According to r2SCAN, Na₃Mn₄O₈ (C2/m, monoclinic) has a largest atomic moment of 3.22 μB, a magnetisation of 0.00 T and a lead of parallel spins over the best other order of -53 meV per magnetic atom.
At the r2SCAN level, Pd2Be5B (R3m) shows a formation energy of -0.1 eV per atom.
According to PBE, Mn₃Sb₄ (C2/m, monoclinic) has a volume of 21 Å³ per atom.
At the r2SCAN level, NaFeCrO₅ (C2/c, monoclinic) shows a formation energy of -1.9 eV per atom.
According to r2SCAN, LaPt₂Si (I4₁/amd, tetragonal) has a volume of 20 Å³ per atom.
At the r2SCAN+rVV10 level, KGe3AsS5 (P1) shows a net magnetic moment of 0.0 μB per atom.
At the r2SCAN+rVV10 level, CaAl₂S₄ (I4̄, tetragonal) shows a formation energy of -1.6 eV per atom.
According to RPBE, delafossite CuFeO₂ (R3̄m, rhombohedral) (compare: mixture) has a band gap in RPBE of 0.07 eV. In the lab, it shows a band gap of 1.5 eV (delafossite).
According to PBEsol, YCr₄Fe₈ (I4/mmm, tetragonal) has a volume of 12 Å³ per atom.
At the r2SCAN level, RaNiO₃ (P6₃/mmc, hexagonal) shows a density of 7.90 g/cm³ and a cohesive energy of 4.83 eV/atom.
According to PBE, Ti₃Rh₅ (Pbam, orthorhombic) has a net magnetic moment of 0.0 μB per atom.
At the r2SCAN level, LiCaAs (P6₃/mmc, hexagonal) shows a density of 3.27 g/cm³, an energy above competing phases of 26 meV/atom and a cohesive energy of 3.38 eV/atom.
At the r2SCAN level, Li9BN4 (P2/m) shows a calculated least direct gap of 2.31 eV.
At the r2SCAN level, Hf₂RhIn₈ (P4/mmm, tetragonal) shows a bulk modulus of 89 GPa.
According to r2SCAN, Fe₄Ta₂O₉ (C2, monoclinic) has a density of 7.30 g/cm³, an energy above competing phases of 86 meV/atom and a cohesive energy of 6.14 eV/atom.
At the PBE level, LiAg2TaO4 (C2/c) shows a volume of 13 Å³ per atom.